Calculated properties

gallium mononitride, magnesium-beryllium pair (Mg_Ga–Be_Ga), N↑ − N↓ equivalent to 1 μB at q = +1 and 0 μB at q = 0
functional: HISS + one-dimensional multiphonon theory with HSE06 coupling
remark: one charge is never the lowest (negative U); the spin is unsure; other routes probably dominate; such values missed their lab check badly, and real capture can be far faster
direct multiphonon capture cross-section at 300 K (electron capture at charge +1): 2.5e-22 cm²

zinc-blende-type ZnO alloyed with Li and Sc at cation fractions of 4.17% and 4.17%, respectively, σ = 0, single SQS configuration, Zn44Li2Sc2O48
functional: HSE06 on r²SCAN+rVV10 geometries
remark: not checked against measurements
highest filled level relative to the wurtzite phase's (aligned at the anions): 0.10 eV
lowest empty level relative to the wurtzite phase's (aligned at the anions): -0.15 eV

a shorted capacitor of polar (Pca21) Hf0.5Zr0.5O2 (001) between Mo(110) electrodes, 8 cation planes thick, ordered alloy, bcc Mo strained to fit the film, abrupt single-domain model, polarization counted from cubic fluorite, with 1/6 O added for each outermost cation at its top interface, polarized away from the top interface
functional: PBEsol on r²SCAN+rVV10 geometries
remark: not checked against measurements
out-of-plane electric field in the film (negative if it opposes the polarization): 1.2 MV/cm

individual nickel atom adsorbed on the (111) surface of iridium under an equibiaxial compressive strain of 3%
functional: transition-state theory on PBEsol with r²SCAN+rVV10's prefactor
remark: not checked against measurements
rate per path of hopping in the easiest direction (25 °C): 7.1e+08 s⁻¹
rate per path of hopping in the easiest direction (100 °C): 3.7e+09 s⁻¹
rate per path of hopping in the easiest direction (250 °C): 2.5e+10 s⁻¹
rate per path of hopping in the easiest direction (400 °C): 7.1e+10 s⁻¹

amorphous indium gallium zinc oxide with an atomic ratio of In:Ga:Zn = 3:1:1, O atom (bonded to 3 In; to 3 In and 1 Ga without the defect; 3.36 Å from the defect) at an O vacancy (charge 0; the missing O was bonded to 4 In; nearest metals In at 1.8 Å, In at 2.1 Å, In at 2.4 Å, In at 2.6 Å and In at 3.8 Å)
functional: HSE06 on r²SCAN geometries
remark: such values missed their lab check; a learned potential made the glass
quadrupole coupling C_Q of ¹⁷O: 3.44 MHz

gaseous RuF(CO)3, name: tricarbonylfluororuthenium
functional: binary-encounter-Bethe (BEB) theory on G0W0 levels//ωB97X-D3(BJ)
remark: not checked against measurements
electron-impact ionization rate coefficient (Maxwellian electrons, kT = 2 eV): 3.4e-16 m³/s
electron-impact ionization rate coefficient (Maxwellian electrons, kT = 3 eV): 2.6e-15 m³/s
electron-impact ionization rate coefficient (Maxwellian electrons, kT = 5 eV): 1.7e-14 m³/s
electron-impact ionization rate coefficient (Maxwellian electrons, kT = 10 eV): 9.4e-14 m³/s

Ta(110) with its terrace covered by 3.3 Cl per nm², etch step *TaOCl + *Cl → TaOCl2(g) (the Ta is an adatom, and takes Cl from the terrace), periodic surface cell, 1.23 nm² in area
functional: r²SCAN+rVV10
remark: not checked against measurements; a higher saddle may lie on the way
activation barrier: 0.88 eV
reverse barrier (from the adsorbed products): 0.21 eV

monoclinic hafnium(IV) oxide [No. 14], yttrium-tungsten pair (Y_Hf–W_Hf), charge -1, spin 1, about C1 symmetry, nucleus: O with 1 W at 1.99 Å, 1 Hf at 2.03 Å and 1 Y at 2.29 Å, 1.99 Å from the atom with the most spin
functional: DD-PBE0 on HSE06 geometries
isotropic ¹⁷O hyperfine coupling a: 0.11 MHz
axial ¹⁷O hyperfine coupling b (A∥ = a + 2b): -2.63 MHz
quadrupole coupling eQVzz/h of ¹⁷O: -2.79 MHz
net spin on the atom (in its Voronoi cell): 0.065 electrons

amorphous indium gallium zinc oxide with an atomic ratio of In:Ga:Zn = 10:1:1, O atom (bonded to 3 In and 1 Ga; 2.75 Å from the defect) at an O vacancy with one H 2.6 Å away (charge -1; as H on metal; the missing O was bonded to 3 In; the metals nearest to the vacant site are In at 1.9 Å, In at 2.2 Å, In at 2.3 Å, In at 2.9 Å and Zn at 3.2 Å)
functional: r²SCAN
remark: such values missed their lab check; a learned potential made the glass; it may ionize in a larger cell; metals trap two of the electrons, and in HSE06 such forms are almost never as stable as charge +1
quadrupole coupling C_Q of ¹⁷O: 3.11 MHz
field-gradient asymmetry η: 0.69

one Ca atom on free-standing graphene with a divacancy whose 4 rim atoms are alternately substituted by N and O, saddle-point geometry for through-sheet diffusion
functional: r²SCAN+rVV10
distance from the sheet's mid-plane: 1.18 Å
Bader charge of Ca: 1.59 e
shortest Ca-O distance: 2.12 Å
shortest Ca-N distance: 2.26 Å
deformation energy of the sheet: 2.60 eV

defect complex of an oxygen vacancy and an added sulfur atom near the a-La2O3/a-SiO2 heterointerface, depth in a-La2O3 = 1.8 Å, relative to interface 1
functional: HSE06
remark: one site in one model; the defect moves or rebonds away from this site; includes a wider rearrangement of the stack; an unsure charge correction; its depth differs with its charge; this method missed its lab check
transition level above valence band of amorphous La2O3 (+2/0): 2.45 eV

HNMe2 adsorbed on fluorinated bixbyite Y2O3(111), with 9.3 F per nm², coverage 0.52 per nm², intact
functional: HSE06-D3//r²SCAN+rVV10
remark: not checked against measurements; one of several forms of this termination
adsorption energy (negative if bound): -1.15 eV

solid Pd(C7H5O2)2 (C7H5O2 has SMILES O=c1cccccc1[O-]), molecular crystal, space group P21/c, 4 formula units per primitive cell
functional: r²SCAN+rVV10//rev-vdW-DF2
remark: the same calculation in rev-vdW-DF2 missed its lab check on differences between like compounds; melting and decomposition are ignored
log10 of the vapor pressure in Pa (25 °C): -11.9
log10 of the vapor pressure in Pa (225 °C): -0.6
log10 of the vapor pressure in Pa (275 °C): 0.9
log10 of the vapor pressure in Pa (325 °C): 2.2
sublimation temperature at a vapor pressure of 1 Torr: 595 K

β-Si3N4(0001) with 6.0 NH2 and 6.0 NH per nm², band of the bend of CH bonded to two C and Hf (the 5th highest in wavenumber of 5 such; 5 modes per cell) at the reacting site after the step N-H* + Hf(MeCp)2Me(OMe) → N-Hf(MeCp)2(OMe)* + CH4, 1.5 nm² cell
functional: GGA-PBEsol
remark: not checked against measurements; the product may have lower forms
infrared intensity (per cell, field normal to the surface): 20 km/mol

clean GaAs (110), reaction Si2H6(g) → SiH3* + SiH3* (dissociative adsorption; SiH3 goes to the Ga atom and SiH3 to the As atom) at two bonded surface atoms (bare Ga and bare As), slab model with a 1.35 nm² lateral cell
functional: r²SCAN+rVV10
remark: not checked against measurements
adsorption energy before reaction (negative if bound): -0.45 eV
reaction energy (from the separated reactants to the product): -1.03 eV

MoOCl4* → MoCl4* + O* on Mo(321) precovered with 5.4 Si/nm², slab area 1.11 × 10⁻¹⁴ cm² per cell
functional: RPBE//rev-vdW-DF2
remark: it may split as it lands; the barrier may be too high, as the path starts above the reactants' lowest state; further bonds break past the saddle
activation barrier from the adsorbed reactant: 0.57 eV